elementary step *H2O2 → *OOH + *H on Ir(111) in the presence of 1.9 adsorbed MeCp per nm², supercell area of 1.61 nm²
functional: rev-vdW-DF2
remark: this method missed its lab check on clean surfaces' barriers; any barrier to entering the layer is left out
transition-state energy relative to the gas-phase reactant: -0.29 eV

SiHCl2–Cl bond-breaking step SiHCl3* → SiHCl2* + Cl* on Si-terminated NiSi2(111) with 5.2 CH2CHCH2 nm⁻² preadsorbed, supercell area of 1.15 nm²
functional: r2SCAN+rVV10//rev-vdW-DF2
remark: the same calculation in rev-vdW-DF2 missed its lab check on clean surfaces' barriers; the layer has a lower arrangement that the search missed; the surface itself rearranges; the search may have missed a lower arrangement of the layer; the barrier may be too low, as DFT didn't follow the whole path
transition-state energy relative to the gas-phase reactant: 1.94 eV

reaction Rh(acac)(cod)* → Rh(acac)* + cod* on Rh(111) precovered with 5.7 NH per nm², 1.57 nm² cell, acac: acetylacetonate, cod: 1,5-cyclooctadiene
functional: rev-vdW-DF2
remark: this method missed its lab check on clean surfaces' barriers; any barrier to entering the layer is left out; only an estimate, as no saddle converged
transition-state energy relative to the gas-phase reactant: 0.72 eV

the reaction HCOOH* → HCO* + OH* on Ru(10-15) precovered with 8.9 O per nm², 1.35 nm² cell
functional: r2SCAN+rVV10//rev-vdW-DF2
remark: the same calculation in rev-vdW-DF2 missed its lab check on clean surfaces' barriers; the barrier may be too high, as the path starts above the reactants' lowest state; the layer rearranges into a higher form than its reference, and a lower one may exist; the search may have missed a lower arrangement of the layer; any barrier to entering the layer is left out
transition-state energy relative to the gas-phase reactant: 0.14 eV

WOCl4* → WCl4* + O* on H-precovered, Si-terminated tetragonal WSi2(112) (7.2 H/nm²), supercell area of 1.24 nm²
functional: RPBE//rev-vdW-DF2
remark: the layer rearranges into a higher form than its reference, and a lower one may exist; any barrier to entering the layer is left out; DFT didn't follow the whole path
transition-state energy relative to the gas-phase reactant: 1.35 eV

the reaction MoH2Cp2* → MoH2(cyclo[CCHCHCHCH])(Cp)* + H* on Mo(321) precovered with 1.8 (Cp) per nm², 1.67 nm² cell
functional: r2SCAN+rVV10//rev-vdW-DF2
remark: the same calculation in rev-vdW-DF2 missed its lab check on clean surfaces' barriers; any barrier to entering the layer is left out
transition-state energy relative to the gas-phase reactant: -3.26 eV

reaction SiH3Cl* → SiH2Cl* + H* on Si-terminated PtSi(011) (axes b < a < c) precovered with 4.4 PF3 per nm², supercell area of 1.58 nm²
functional: RPBE//rev-vdW-DF2
remark: the layer has a lower arrangement that the search missed; counts from the reactant's rearranged layer; the search may have missed a lower arrangement of the layer; any barrier to entering the layer is left out
transition-state energy relative to the gas-phase reactant: 0.55 eV

SiH3CH3* → SiH2CH3* + H* on F-precovered, Si-terminated tetragonal MoSi2(112) (16.9 F/nm²), supercell area of 1.24 nm²
functional: RPBE//rev-vdW-DF2
remark: the layer has a lower arrangement that the search missed; the surface itself rearranges; the layer rearranges into a higher form than its reference, and a lower one may exist; may include a further rebuilding of the surface; only an estimate, as no saddle converged
transition-state energy relative to the gas-phase reactant: 2.15 eV

SiHCl3* → SiHCl2* + Cl* on Ni/Si-terminated NiSi(111) with 0.6 iPr-dad per nm², 1.54 nm² cell, iPr-dad: 1,4-diisopropyl-1,4-diazabutadiene
functional: optB88-vdW//rev-vdW-DF2
remark: the same calculation in rev-vdW-DF2 missed its lab check on clean surfaces' barriers; the path may rise further; any barrier to entering the layer is left out; only an estimate, as no saddle converged
transition-state energy relative to the gas-phase reactant: -0.28 eV

AlH(CH3)2* → AlH(CH3)* + CH3* on Br-precovered, Al-terminated Al3Ti(110) (8.6 Br/nm²), supercell area of 1.4 nm²
functional: RPBE//rev-vdW-DF2
remark: the layer has a lower arrangement that the search missed; the barrier may be far too high, as the path may not begin at the reactant's lowest pose; the surface itself rearranges; counts from the reactant's rearranged layer; may include a further rebuilding of the surface; only an estimate, as no saddle converged
transition-state energy relative to the gas-phase reactant: 1.76 eV

Al(CH3CH(CH2)CH3)2(C5H5)_ads → Al(CH3CH(CH2)CH3)(C5H5)_ads + CH3CH(CH2)CH3_ads on the Al-terminated NiAl (100) surface
functional: rev-vdW-DF2
remark: this method missed its lab check
transition-state energy relative to the gas-phase reactant: -2.21 eV

reaction Cu(hfac)(cod)* → Cu(hfac)* + cod* on Al-terminated θ-CuAl2(001) precovered with 3.8 CH3 per nm², 1.83 nm² cell, cod: 1,5-cyclooctadiene, hfac: hexafluoroacetylacetonate
functional: r2SCAN+rVV10//rev-vdW-DF2
remark: the same calculation in rev-vdW-DF2 missed its lab check on clean surfaces' barriers; the saddle has no imaginary mode on a rigid slab; the surface itself rearranges; the search may have missed a lower arrangement of the layer; further bonds break past the saddle
transition-state energy relative to the gas-phase reactant: -2.62 eV

the reaction SiCl4* → SiCl3* + Cl* on Si-terminated C54-TiSi2(111) precovered with 5.9 I per nm², 1.36 nm² cell
functional: RPBE//rev-vdW-DF2
remark: the layer has a lower arrangement that the search missed; the barrier may be too high, as the path starts above the reactants' lowest state; the layer rearranges into a higher form than its reference, and a lower one may exist; DFT didn't follow the whole path
transition-state energy relative to the gas-phase reactant: 3.06 eV
ΔETS relative to the clean surface (gas-phase reference for both): 1.93 eV

Cl loss from adsorbed SiCl4 to give SiCl3* and Cl* on the Co/Si termination of CoSi(100) after preadsorption of 3.4 CH2CHCH2/nm², supercell area of 1.17 nm²
functional: RPBE//rev-vdW-DF2
remark: the layer rearranges into a higher form than its reference, and a lower one may exist
transition-state energy relative to the gas-phase reactant: 2.32 eV

reaction CO* → C* + O* on Al/Co-terminated CoAl(110) precovered with 6.6 AlCl per nm², supercell area of 0.91 nm²
functional: r2SCAN+rVV10//rev-vdW-DF2
remark: the same calculation in rev-vdW-DF2 missed its lab check on clean surfaces' barriers; any barrier to entering the layer is left out; the slab's lower magnetic state isn't used
transition-state energy relative to the gas-phase reactant: -0.32 eV

Al(CH3)2–H bond-breaking step AlH(CH3)2* → Al(CH3)2* + H* on Al-terminated Al3Ta(110) with 8.6 CH3 nm⁻² preadsorbed, supercell area of 1.4 nm²
functional: r2SCAN+rVV10//rev-vdW-DF2
remark: the same calculation in rev-vdW-DF2 missed its lab check on clean surfaces' barriers; the layer has a lower arrangement that the search missed; the layer rearranges into a higher form than its reference, and a lower one may exist
transition-state energy relative to the gas-phase reactant: 0.73 eV

RuCl2(CO)3* → RuCl(CO)3* + Cl* over RuSi(110) in the CsCl structure type, Ru/Si-terminated, carrying 3.1 N(CH3)2/nm², supercell area of 0.97 nm²
functional: optB88-vdW//rev-vdW-DF2
remark: the same calculation in rev-vdW-DF2 missed its lab check on clean surfaces' barriers; the barrier may be too high, as the path starts above the reactants' lowest state; the surface itself rearranges
transition-state energy relative to the gas-phase reactant: -2.11 eV
ΔETS relative to the clean surface (gas-phase reference for both): 0.71 eV

reaction Ni(CH2CHCH2)(Cp)* → Ni(CH2CHCH)(Cp)* + H* on Ni-terminated δ-Ni2Si(100) (axes b < a < c) precovered with 1.9 CH2CHCH2 per nm², supercell area of 1.05 nm²
functional: RPBE//rev-vdW-DF2
remark: the layer rearranges into a higher form than its reference, and a lower one may exist
transition-state energy relative to the gas-phase reactant: 1.19 eV

AlCl3(ads) → AlCl2(ads) + Cl(ads) on Me-amd-precovered (2.5 nm⁻²) Al/Sc-terminated Al3Sc(111), 2.03 nm² cell, Me-amd: N,N'-dimethylacetamidinate
functional: RPBE//rev-vdW-DF2
remark: the saddle has no imaginary mode on a rigid slab; the layer rearranges into a higher form than its reference, and a lower one may exist; the top lies below the separated reactants or products
transition-state energy relative to the gas-phase reactant: -0.22 eV